DFT results

With transition-state theory on r²SCAN+rVV10, we obtain for one N2 molecule in a-Si₂N₂O (remark: not checked against measurements; a learned potential made the glass; for the intact gas, which may also react with the glass; uncertain by an order of magnitude or more; a real film may be far more permeable) a log10 of the permeation coefficient in mol/(m·s·Pa) (low-pressure limit, 25 °C, median of 5 cells) of -90.7, a log10 of the permeation coefficient in mol/(m·s·Pa) (low-pressure limit, 200 °C, median of 5 cells) of -62.9, a log10 of the permeation coefficient in mol/(m·s·Pa) (low-pressure limit, 400 °C, median of 5 cells) of -48.7 and a log10 of the permeation coefficient in mol/(m·s·Pa) (low-pressure limit, 900 °C, median of 5 cells) of -34.3.
With DFT (LDA), we obtain for CaTiO₃ perovskite ((001) film at -2% biaxial strain, space group Pm, pseudocubic axes a ≤ b) (remark: not checked against measurements; the cell is polar, so this may be a frozen ferroelectric's response) an ionic polarisation (point-charge model, formal valences) of 9.4 μC/cm².
With r²SCAN on r²SCAN+rVV10 geometries, we obtain for the reaction Si-O + H2O → Si-OH + H-O of one molecule with one Si-O bond in porous organosilicate glass (SiCOH) with two methyl groups to three Si (modelled as Si27C18O45H54) (at one 1.61 Å bond picked for a low transition state, with the attacked Si bonded to 4 O, and the leaving O to 2 Si at an angle of 148° to the bond) (remark: barely checked against measurements; the glass is a bond-switching model; probably about 0.2 eV too low, to judge by coupled cluster on molecules) a TS energy (relative to the isolated molecule and bare glass) of 1.11 eV and a reaction barrier measured from the molecule's most stable state beside the bond of 1.33 eV.
Calculations on Ru₃ScC (space group Pm3̄m) (r2SCAN structure) with r²SCAN with spin–orbit coupling + Boltzmann transport with a constant mean free path (remark: the same calculation in r2SCAN missed its lab check) yield a single-band carrier concentration at 295 K from the absolute value of the mean R_H of 3.02 ×10²² cm⁻³ and a μ_H/λ at 295 K (mean free path λ in nm) of 1.58 cm²/Vs.
Calculations on Hf₀.₅Zr₀.₅O₂ in the tetragonal P42/nmc phase (stress-free, one quasi-random Hf16Zr16O64 cell) with r²SCAN+rVV10 yield a V per cation of 33.27 Å^3.
With HSE06 on r²SCAN geometries, we obtain for Li interstitial in amorphous SiOCN with an H content of 11% (Fermi level at mid-gap) (remark: not checked against measurements; the glass is a bond-switching model) a most stable charge state of 1 e.
With r²SCAN ΔSCF on r²SCAN+rVV10 geometries, we obtain for an O atom (bonded to O, and to Al of the surface; one of 2 alike) of intact adsorbed O3 on bare Al(111) (coverage 0.91 per nm²) (remark: not checked against measurements; at best metastable, as a reacted form is lower) an O 1s core-level shift vs. O-bonded O in gaseous O₃ (adsorbate-free surface work function added to the binding energy) of -6.89 eV, an initial-state part of the O 1s XPS chemical shift relative to oxygen bonded to one neighboring oxygen in O₃ vapor (work function of the surface before adsorption added) of -2.23 eV and an O 1s binding-energy shift due to final-state effects (relative to O bonded to O in O₃ gas, with the adsorbate-free surface's work function added) of -4.66 eV.
With hybrid DFT (HSE06), we obtain for wurtzite AlN co-doped with Mg (8.33% of cation sites) and Ti (8.33% of cation sites) (stress-free, one quasi-random Al40Mg4Ti4N48 cell) (remark: this method missed its lab check) a calculated E_gap (counting any defect levels) of 3.30 eV.
Calculations on the gas-phase reaction SnBr4 → SnBr3 + Br with a collision-limit estimate on PBE0-D3(BJ) (remark: not checked against measurements) yield a log10 of an upper bound on the high-pressure rate constant in s⁻¹ at 200 °C of -13.4, a log10 of an upper bound on the high-pressure rate constant in s⁻¹ at 300 °C of -8.0 and a log10 of an upper bound on the high-pressure rate constant in s⁻¹ at 400 °C of -4.1.
With DLPNO-CCSD(T)/CBS//B3LYP-D4 plus ωB97M-V/SMD solvation, we obtain for the aqueous reaction HF + H6F2O4Si4 (SMILES F[Si]1(F)O[SiH2]O[SiH2]O[SiH2]O1) → SiF3(OSiH2OSiH2OSiH2OH) (undissociated molecules at 1 mol/L in pure water, no explicit solvent) (remark: checked against only a few measurements; the continuum hydrates HF too weakly) a free energy of reaction ΔG_r (T = 25 °C) of 12.8 kJ/mol.
With PBEsol + transition-state theory with r²SCAN vibrations, we obtain for Ti-Si divacancy in TiSi (space group Pnma) (remark: the same calculation in r2SCAN missed its lab check on diffusion in compounds) a log10 of the defect diffusion coefficient along the a axis in cm²/s at 300 °C of -15.8.
With DFT (r2SCAN), we obtain for Ga₃Ti₂ (space group P4/m) a lattice parameter a of 6.240 Å and a c lattice constant of 3.978 Å. When it is measured, a = 6.284, c = 4.01 Å (Ga3Ti2 type (tP10), X-ray powder diffraction).
With scalar-relativistic PBE0, we obtain for an isolated pair of neutral Ga and Pb atoms (lowest electronic state found, relative to the separate atoms) (remark: not checked against measurements) a pair potential V(r) at r = 0.35 Å of 8808.2 eV, a pair potential V(r) at r = 0.4 Å of 6068.9 eV, a pair potential V(r) at r = 0.45 Å of 4295.8 eV, a pair potential V(r) at r = 0.5 Å of 3072.9 eV, a pair potential V(r) at r = 0.6 Å of 1622.9 eV and a pair potential V(r) at r = 0.7 Å of 921.2 eV.
With r²SCAN + Kubo-Greenwood on PBEsol geometries, we obtain for randomly distributed substitutional Al on Cu sites in Al₂Cu (space group I4/mcm) (2.9 per 100 lattice sites, or 9% of the Cu sites, atoms at rest, averaged over directions) (remark: not checked against measurements; the extrapolation to zero broadening is over 20% unsure; may be somewhat high, as the method gives the perfect crystal a resistivity too) a residual (zero-temperature) resistivity of 3.4 μΩ·cm and a specific residual resistivity of the defects ρ_0/c of 1.2 μΩ cm per % of sites.
Calculations on gaseous MoF5(hmds) (hmds: bis(trimethylsilyl)amido) with PBE0-D3(BJ) yield a dipole moment of 6.83 D, an energy of the highest-lying occupied molecular orbital of -8.42 eV, a calculated H-L gap of 4.20 eV, a zero-point correction of 635.7 kJ/mol, an absolute entropy at 298 K (standard state) of 651 J/(mol K) and a harmonic ν̃ of the most intense IR band of 675 cm⁻¹.
Calculations on a surface Hf atom (bonded to 6 O, and to Xe of the adsorbate; 1.2 Å below the adsorbate-free surface's top heavy atom) beside reacted XeF2 (split into Xe (on Hf) and 2 × F (on Hf)) on clean (1̄11) face of HfO₂ in the monoclinic phase (coverage 0.76 per nm²) with PBEsol ΔSCF on r²SCAN+rVV10 geometries (remark: its lab check passed, but had no case like this; other products may be lower; less sure for a transition metal in a compound) yield an E_B(Hf 4f7/2) − E_B(substrate Hf 4f7/2) of 0.18 eV.